First-principles data

Calculations on Bi substituting for Sb in Hf6InSb (space group Pm-3) (1 in 4) with DFT (PBEsol) yield a substitution energy of 0.83 eV. Calculations on substitutional scandium on the copper site (Sc_Cu) in stannite-type SnCdCu2Se4 (1 in 10) with DFT (PBEsol) yield a substitution energy of -1.55 eV. With DFT (PBEsol), we obtain for a substitutional gadolinium atom (Gd_W) in W (1 in 32) (remark: doubtful) a substitution energy of 1.93 eV. Calculations on Ge substituting for Ru in RuAl6 (space group Cmcm) (1 in 4) with AM05 (remark: doubtful: it includes the strain energy of another functional's geometry) yield a substitution energy of 3.85 eV. With PET-MAD-S 1.6 (machine-learned potential), we obtain for substitutional tin on the antimony site (Sn_Sb) in Au3Sb2 (space group Ibam, no. 72) (1 in 12) a substitution energy of -0.24 eV. Calculations on Cd substituting for Ag (site 2 of 2) in MgAg6Bi (space group P-6m2) (1 in 18) with DFT (PBEsol) yield a substitution energy of -0.07 eV. With DFT (PBEsol), we obtain for substitutional chlorine on the selenium site (Cl_Se) (site 3 of 3) in a sheet of ordered InSe0.75S0.25 (1 in 12) (remark: doubtful) a substitution energy of 0.37 eV. With optB86b-vdW, we obtain for substitutional iodine on the chlorine site (I_Cl) (site 2 of 3) in TiN3Cl3 (space group P-1, no. 2) (1 in 12) (remark: doubtful: it includes the strain energy of another functional's geometry) a substitution energy of 0.94 eV. With DFT (PBEsol), we obtain for substitutional manganese on the platinum site (Mn_Pt) in γ′-AlPt3 (1 in 24) a substitution energy of -0.05 eV. Calculations on substitutional iodine on the sulfur site (I_S) (site 5 of 10) in ordered W0.8Mo0.2S2 (space group R3m, no. 160) (1 in 30) with r2SCAN+D3(BJ)-ATM yield a substitution energy of 2.19 eV. Calculations on substitutional germanium on the carbon site (Ge_C) (site 3 of 3) in Sn3Si4C3 (space group P1, no. 1) (1 in 9) with mBEEF (remark: doubtful: it includes the strain energy of another functional's geometry) yield a substitution energy of -0.35 eV. With r2SCAN+SOC, we obtain for substitutional lead on the arsenic site (Pb_As) in Cu3AsS4 (space group I-42m, no. 121) (1 in 4) (remark: doubtful: it includes the strain energy of another functional's geometry) a substitution energy of -0.04 eV. With rev-vdW-DF2, we obtain for substitutional bismuth on the lead site (Bi_Pb) in PbO (space group I4/m, no. 87) (1 in 12) (remark: doubtful: it includes the strain energy of another functional's geometry) a substitution energy of 0.74 eV. With DFT-LDA, we obtain for substitutional selenium on the oxygen site (Se_O) (site 4 of 11) in Ta2Bi4O11 (space group P-1, no. 2) (1 in 22) (remark: doubtful: it includes the strain energy of another functional's geometry) a substitution energy of 3.57 eV. Calculations on substitutional bismuth on the tellurium site (Bi_Te) (site 5 of 5) in ordered GeSb2Se1.5Te2.5 (space group Cm, no. 8) (1 in 15) with TPSS (remark: doubtful: it includes the strain energy of another functional's geometry) yield a substitution energy of 0.48 eV. Calculations on Pb substituting for Tl in KTlTe5 (space group Cm) (1 in 4) with r2SCAN+rVV10 yield a substitution energy of -0.01 eV. With DFT (PBEsol), we obtain for substitutional germanium on the silicon site (Ge_Si) in Mg3Si2 (space group P4/mbm, no. 127) (1 in 16) a substitution energy of -0.22 eV. With MS-B86bl, we obtain for substitutional cadmium on the indium site (Cd_In) in InAg3 (space group C2/m, no. 12) (1 in 8) (remark: doubtful: it includes the strain energy of another functional's geometry) a substitution energy of 0.02 eV. Calculations on substitutional indium on the hafnium site (In_Hf) in ordered Hf0.5Ti0.5Te2 (space group P2/m, no. 10) (1 in 4) with r2SCAN+D3(BJ) yield a substitution energy of 2.59 eV. Calculations on substitutional platinum on the germanium site (Pt_Ge) in Mn3Ge (space group Pm-3m, no. 221) (1 in 8) with DFT-LDA (remark: doubtful: it includes the strain energy of another functional's geometry) yield a substitution energy of -0.37 eV. With DFT (PBEsol), we obtain for substitutional gallium on the cadmium site (Ga_Cd) in CdCuAgSiTe4 (space group I-4, no. 82) (1 in 5) (remark: doubtful) a substitution energy of 0.59 eV. With DFT (PBEsol), we obtain for substitutional iron on the tungsten site (Fe_W) in Al5W (space group P6_322, no. 182) (1 in 6) a substitution energy of 0.55 eV. Calculations on substitutional aluminum on the indium site (Al_In) (12-fold site) in In4Rh2Sc3 (space group P-6, no. 174) (1 in 12) with r2SCAN+SOC (remark: doubtful: it includes the strain energy of another functional's geometry) yield a substitution energy of -0.29 eV. Calculations on substitutional rubidium on the barium site (Rb_Ba) in NbHoBa2O6 (space group Fm-3m, no. 225) (1 in 8) with DFT (PBEsol) yield a substitution energy of 3.09 eV. With HSE06 hybrid DFT, we obtain for substitutional gallium on the indium site (Ga_In) (next to 3 Bi, 6 In and 3 Sn) in BiSnIn3 (space group C2/m, no. 12) (1 in 18) (remark: doubtful: it includes the strain energy of another functional's geometry) a substitution energy of 0.30 eV. With DFT (PBEsol), we obtain for substitutional arsenic on the selenium site (As_Se) (site 1 of 3) in AgLa3SiSe7 (space group P6_3, no. 173) (1 in 28) a substitution energy of 2.24 eV. Calculations on substitutional zirconium on the scandium site (Zr_Sc) (next to 2 As and 3 S) in Sc8As4S3 (space group C2/m, no. 12) (1 in 16) with MS-PBEl (remark: doubtful: it includes the strain energy of another functional's geometry) yield a substitution energy of 0.72 eV. With PET-OMAD-S (machine-learned potential), we obtain for substitutional germanium on the carbon site (Ge_C) (site 3 of 3) in Y4C5 (space group Pbam, no. 55) (1 in 20) a substitution energy of 1.97 eV. With BEEF-vdW, we obtain for Pt substituting for Cr (6-fold site) in C14 TiCr2 (space group P63/mmc) (1 in 24) (remark: doubtful: it includes the strain energy of another functional's geometry) a substitution energy of -1.08 eV. Calculations on substitutional tantalum on the hafnium site (Ta_Hf) in ordered Hf0.5Zr0.5O2 (space group I4_1md, no. 109) (1 in 4) with r2SCAN meta-GGA yield a substitution energy of 3.51 eV. With DFT (PBEsol), we obtain for substitutional nickel on the manganese site (Ni_Mn) in CrB-type MnB (1 in 12) a substitution energy of 0.69 eV. Calculations on substitutional germanium on the gallium site (Ge_Ga) in ordered Sc0.25Ga0.5Al0.25N (space group Cmmm, no. 65) (1 in 8) with DFT (PBEsol) yield a substitution energy of 1.12 eV.